DFT results

When a vacancy of Si next to interstitial O in diamond cubic Si (Fd-3m) (charge +1, spin 1/2, about C2v symmetry, nucleus: Si with 4 Si at 2.33 to 2.38 Å, 2.33 Å from the atom with the most spin, mean of 2 alike) is calculated with HSE06 hybrid DFT (remark: the isotropic part lacks core polarization), the ²⁹Si HFC Axx (principal value of smallest magnitude) is 6.33 MHz, the ²⁹Si hyperfine parameter A2 (principal values ordered by magnitude) is 7.29 MHz and the ²⁹Si A-tensor eigenvalue of greatest magnitude is 9.34 MHz.